Simulation summary

Calculations on Zr4Cu3 [I4/mmm] with MACE-MPA-0 (machine-learned potential) yield a volume of 18.4 Å³/atom. With r²SCAN, we obtain for ordered Mg₀.₅Hg₀.₅O [R-3m] a volume of 13.3 Å³/atom. Calculations on Hf₂VTa₂C₅ [Cm] with MACE-MPA-0 (machine-learned potential) yield a volume of 11.2 Å³/atom. Calculations on stannite Cu₂HgGeTe₄ with PET-OMat-S (machine-learned potential) yield a volume of 29.6 Å³/atom. With r²SCAN, we obtain for BaSr3V2O8 [Amm2] a volume of 13.6 Å³/atom. With N12, we obtain for ordered Cd₀.₂Zn₀.₈O [I-4] a volume of 12.6 Å³/atom. With PBEsol, we obtain for FeCoNiAu3 [Pm] a volume of 14.0 Å³/atom. With PBEsol, we obtain for SrPtGa₃ [I4mm] a volume of 20.1 Å³/atom.